Simulation summary

Crystal; System; Method; Remark; Lower limit of log10 of the uptake rate on Cu(111) over that on ZrO2 (150 °C); Lower limit of log10 of the uptake rate on Cu(111) over that on ZrO2 (250 °C); Lower limit of log10 of the uptake rate on Cu(111) over that on ZrO2 (350 °C); Upper limit of log10 of the uptake rate on Cu(111) over that on ZrO2 (150 °C); Upper limit of log10 of the uptake rate on Cu(111) over that on ZrO2 (250 °C); Upper limit of log10 of the uptake rate on Cu(111) over that on ZrO2 (350 °C)
bare Cu(111) versus hydroxylated monoclinic ZrO2(-111), with 4.5 bridging OH per nm²; initial uptake of HfCl4 with no inhibitor, precursor at 10 Pa; transition-state theory on rev-vdW-DF2//r²SCAN+rVV10 (no better than guessing on published processes); "this method missed its lab check on sticking probabilities; first steps on ideal surfaces, not a film's selectivity; the limits are for a further step that takes 1 s or no time; this approach missed its lab check on selectivity; uptake on ZrO2 may be too high"; -8.8; -10.2; -11.1; 0.0; 0.0; -0.1